Computed values

Within r²SCAN, MoZnInF6 (space group P312) is found to have a lowest optical phonon at the zone centre (negative if imaginary) of 52.95 cm⁻¹.

Within CHGNet 0.3.0 (machine-learned potential), InAl2BN4 (space group P-42m) is found to have a volume of 10.5 Å³ per atom.